Simulation summary

| Formula | Space group | System | Theory | Remark | Result | experimental value |
|---|---|---|---|---|---|---|
| CsCl-type ZnMn | - | -0.8% (001) biaxial strain | PW91 | - | density of states within about 0.4 eV of the Fermi level 0.618 states/eV per atom; largest spin moment on one atom 3.355 μB | unstrained Mn0.50Zn0.50 (alloy, β1, CsCl type, Pm-3m): ordered moment 3.4 μB (for Mn, canted, total Mn moment, neutron diffraction) |
| Mn2FeNi9 | Cmmm | -1% biaxial strain in the (001) plane | PBEsol | - | density of states within about 0.4 eV of the Fermi level 0.863 states/eV per atom; spin polarisation near the Fermi level -8.54 %; largest spin moment on one atom 3.067 μB; energy relative to the unstrained cell 2.246 meV/atom; mean in-plane stress, positive in tension -3.029 GPa | - |
| Fe₄AlLiSe₈ | F4̄3m | - | PBEsol | - | density of states within about 0.4 eV of the Fermi level 0.793 states/eV per atom; spin polarisation near the Fermi level -62.47 %; largest spin moment on one atom 0.941 μB | - |
| Hf2Ta3NbC6 | Pm | -1% biaxial strain in the (001) plane | PBEsol | - | density of states within about 0.4 eV of the Fermi level 0.282 states/eV per atom; energy relative to the unstrained cell 4.524 meV/atom; mean in-plane stress, positive in tension -6.385 GPa | - |
| NiCo₆Fe₂Si₃ | I4/mmm | uniaxial [100] strain of +2% | vdW-DF-cx | - | density of states within about 0.4 eV of the Fermi level 0.927 states/eV per atom; spin polarisation near the Fermi level -44.79 %; largest spin moment on one atom 2.755 μB | - |
| Cr₂NaO₄ | I4₁/amd | at the lattice parameters of NaMo₂O₄ | MS2 | doubtful: the average over energy may be far from the value at the Fermi level itself, and can even change the other way | density of states within about 0.4 eV of the Fermi level 0.518 states/eV per atom | - |
| Ni₄MgS₆ | R3̄ | - | PBE | - | density of states within about 0.4 eV of the Fermi level 0.589 states/eV per atom | - |
| TaMo₂NbS₈ | P6̄m2 | pressurized to 4 GPa | LDA | doubtful | density of states within about 0.4 eV of the Fermi level 0.344 states/eV per atom | - |
| Sr2FeO3Cl | P4/nmm | spins alternating (100) planes | PBEsol | doubtful | density of states within about 0.4 eV of the Fermi level 0.277 states/eV per atom | - |
| CoVSi | Pnma | -0.5% (001) biaxial strain | PBE | - | density of states within about 0.4 eV of the Fermi level 0.784 states/eV per atom; energy relative to the unstrained cell 0.749 meV/atom; mean in-plane stress, positive in tension -1.907 GPa | - |
| hexagonal pentatantalum trisilicide | P6₃/mcm | +2% (0001) biaxial strain | PW91 | - | density of states within about 0.4 eV of the Fermi level 0.675 states/eV per atom | - |
| AlTi₆SiC₄ | P6̄m2 | +3% (0001) biaxial strain | r²SCAN+D3(BJ)-ATM | doubtful: the average over energy may be far from the value at the Fermi level itself, and can even change the other way | density of states within about 0.4 eV of the Fermi level 0.303 states/eV per atom | - |
| Sn2GeSi | Cm | -0.8% uniaxial strain along [100] | PBE | - | density of states within about 0.4 eV of the Fermi level 0.070 states/eV per atom; energy relative to the unstrained cell 0.565 meV/atom; uniaxial stress, positive in tension -0.695 GPa | - |
| NbTa₂P₃ | Pmc2₁ | - | PBEsol | - | density of states within about 0.4 eV of the Fermi level 0.468 states/eV per atom | - |
| MoTiW₂Se₈ | Pmm2 | pressurized to 1.5 GPa | GFN1-xTB (tight binding) | - | density of states within about 0.4 eV of the Fermi level 0.405 states/eV per atom | - |
| Sn3N2P2 | Pm | - | PBE | - | density of states within about 0.4 eV of the Fermi level 0.183 states/eV per atom | - |